* copper plutonium iodide Cu2PuI8 in C2/m, No. 12: r2SCAN+U+rVV10 band centre from the valence band top (filled shells, I 5p) -1.88 eV
* HgGa2Se2 in R-3m: r2SCAN+rVV10 band centre from the valence band top (filled shells, Se 4p) -3.28 eV
* Li2HgGeSe4 in I-42m, No. 121: r2SCAN+rVV10 band centre from the valence band top (filled shells, Se 4p) -1.74 eV
* Tl2MnBr3Cl in Immm: r2SCAN+U+rVV10 band centre from the valence band top (filled shells, Br 4p) -1.61 eV, electrons per atom (filled shells, Cl 3p) 5.6, band centre from the valence band top (filled shells, Cl 3p) -2.58 eV
* potassium thallium zinc chloride KTlZn2Cl8 in C2/m, No. 12: r2SCAN+rVV10 band centre from the valence band top (filled shells, Zn 3d) -5.18 eV, electrons per atom (filled shells, Cl 3p) 5.6, band centre from the valence band top (filled shells, Cl 3p) -1.67 eV
* cesium germanium iodide in C2/m, No. 12: r2SCAN+rVV10 band centre from the valence band top (filled shells, I 5p) -2.36 eV
* cesium thallium chloride Cs2TlCl3 in R-3c, No. 167: r2SCAN+rVV10 band centre from the valence band top (filled shells, Cl 3p) -1.53 eV
* barium calcium tin chloride BaCaSnCl6 in P-31c, No. 163: r2SCAN+rVV10 band centre from the valence band top (filled shells, Cl 3p) -2.38 eV
* Fr3InBi2 intermetallic in Ibam, No. 72: r2SCAN+rVV10 band centre from the valence band top (filled shells, Bi 6p) -1.05 eV
* RbNbH2Cl8 in P-1, No. 2: r2SCAN+rVV10 band centre from the valence band top (filled shells, Cl 3p) -1.48 eV
* sodium cerium telluride NaCeTe2 in R-3m, No. 166: r2SCAN+rVV10 band centre from the valence band top (filled shells, Te 5p) -2.14 eV
* magnesium manganese gallium selenide MgMnGa4Se8 in P-4, No. 81: r2SCAN+rVV10 band centre from the valence band top (filled shells, Se 4p) -2.25 eV